At the r²SCAN+rVV10 level, ThAgSnH in P3m1 shows a net magnetic moment μ of 0.00 μB per atom.

At the r2SCAN level, CaBiO$_2$Cl in Cmcm shows a density of 5.63 g/cm^3 and a cohesive energy (E$_{coh}$) of 4.48 eV/atom.